First-principles data

DFT (PBEsol) run on AgNiCo2 (P2_1/m) finished: ΔE_f = 0.29 eV per atom
MACE-MPA-0 (machine-learned potential) run on Co7Ni2 (P-31m) finished: ΔE_f = 0.01 eV per atom
r2SCAN meta-GGA run on PdLa (Pnma) finished: ΔE_f = -0.86 eV per atom; vs expt.: PdLa (Cmcm): formation enthalpy -150 kJ/mol (298 K, high temperature calorimetry)
RPA@r²SCAN run on Ag3Cd (Pm-3m) finished: ΔE_f = -0.07 eV per atom
r2SCAN meta-GGA run on Co5Ni3Ru2 (Amm2) (remark: doubtful: it includes the strain energy of another functional's geometry) finished: ΔE_f = 0.11 eV per atom
OFR2 run on V6Hf2SiGe3 (C2) finished: ΔE_f = -0.30 eV per atom
rev-vdW-DF2 run on CoAgCl3 (Cmc2_1) finished: ΔE_f = -0.59 eV per atom
PET-MAD-S 1.6 (machine-learned potential) run on BiSc2Se (Pmmn) finished: ΔE_f = -1.30 eV per atom
PET-OMat-S (machine-learned potential) run on PtWTiSi3 (Amm2) finished: ΔE_f = -0.33 eV per atom
r2SCAN meta-GGA run on MgTaPd2 (Cmmm) finished: ΔE_f = -0.42 eV per atom
PET-OMat-S (machine-learned potential) run on PbSn3Ru2 (Fmm2) finished: ΔE_f = -0.02 eV per atom
r2SCAN meta-GGA run on AgNi3 (Pm-3m) finished: ΔE_f = 0.26 eV per atom